First-principles data

diamond cubic Si, interstitial oxygen next to interstitial hydrogen, charge 0, spin 1/2, about Cs symmetry, nucleus: Si with 1 H at 1.56 Å, 1 O at 1.62 Å and 2 Si at 2.30 Å, 3.02 Å from the atom with the most spin / hybrid DFT (HSE06) (remark: this charge is never the stable one; probably depends on the cell's size; the isotropic part lacks core polarization) / ²⁹Si principal hyperfine coupling constant (smallest in magnitude): -77.3 MHz / ²⁹Si principal hyperfine coupling constant (intermediate in magnitude): -77.5 MHz / largest-magnitude principal value of the ²⁹Si hyperfine tensor: -115 MHz